Simulation summary

Formula & Symmetry & Case & Theory & Remark & Mean electron mass [electron masses] & measured \\
\hline
C16H4Cl4N4 & P-1 & at 2 GPa & HSE06+D3 & - & 1.93 & - \\
SiP2O6F2 & P-3 & +0.75% equibiaxial strain in (0001) & LDA & - & 0.91 & - \\
Li8SnGeO8 & Amm2 & [010], [001] shear strain component = +1.5% & PBEsol & - & 0.58 & - \\
BaHfAs2O8 & P-3m1 & - & SCAN & - & 0.48 & - \\
Cu3TaS3Te & R3m & -1% uniaxial deformation along [1-100] & rev-vdW-DF2 & doubtful & 1.15 & - \\
Cd3MgSSe3 & P3m1 & - & PBEsol & - & 0.10 & - \\
thortveitite-type Mg2As2O7 & C2/m & -1% uniaxial deformation along [010] & PBEsol & - & 0.40 & - \\
CSe2 & P4_2/mnm & [110], [001] shear strain component = +0.75% & r²SCAN+D3(BJ) & doubtful & 1.13 & - \\
chalcopyrite CuGaTe2 & - & uniaxial ε_[100] = +3%, ε⊥ = 0 & LDA & doubtful: the gap is so narrow that the bands may be inverted & 0.03 & - \\
KAg3ZrSe2S2 & Cmm2 & +1% equibiaxial strain in (001) & PBEsol & - & 0.27 & - \\
C3H9ClSi & P2_1/m & - & r²SCAN+rVV10 & - & 0.53 & - \\
Cs4AuH3 & Fmmm & ordered Fmm2 structure & PBEsol+D3 & - & 0.36 & - \\
SnCl3Br & Pmn2_1 & at 2 GPa & PBEsol+D3(BJ) & - & 0.62 & - \\
H4MnO2Cl2 & C2/m & +1.5% uniaxial deformation along [001] & r²SCAN & not the ground state; doubtful & 2.11 & - \\
C6H14F2N2O10Sn2 & P-1 & - & r²SCAN+rVV10 & doubtful & 3.21 & - \\
Ca3Sc4O9 & R3 & - & PBEsol & - & 2.11 & - \\
Bi4S3Te3 & Cm & +3% equibiaxial strain in (0001) & rev-vdW-DF2 & doubtful: it relaxed to a cell whose proportions differ from the given one's by over 8% & 0.42 & - \\
C4SeS5 & Pc & at 2 GPa & vdW-DF-cx & - & 0.79 & - \\
KAlO2 & Pbca & - & PBEsol & - & 0.42 & - \\
SrAl2TiO6 & R32 & - & mBJ & - & 1.49 & - \\
Ti3PtS8 & R-3m & - & AK13 & - & 0.57 & - \\
C7H5Cl2NO2 & P-1 & lattice fixed to that of C7H5Br2NO2 & HSE06+D3(BJ) & doubtful & 5.25 & - \\
pyrite-type TiO2 & Pa-3 & - & HSE06 & - & 0.78 & TiO2 (anatase, I41/amd): electron mass 1 m_e (smallest effective mass, slightly oxygen-deficient) \\
NiAs-type MgTe & P63/mmc & +4.5% biaxial strain in the (0001) plane & LDA (VWN) & - & 0.27 & - \\